r2SCAN+rVV10 predicts that the reaction NH3(g) → NH2* + H* (dissociative adsorption; NH2 goes to the Ga atom and H to the As atom) at two bonded surface atoms (bare Ga and bare As) on GaAs(110) surface without adsorbates (1.35 nm² slab cell) has a Bader charge of the reacting As atom at the transition state of -0.61 e, a Bader charge of the reacting Ga atom at the transition state of 0.99 e, a Bader charge of the reacting N atom at the transition state of -1.21 e and a Bader charge of the reacting H atom at the transition state of 0.10 e.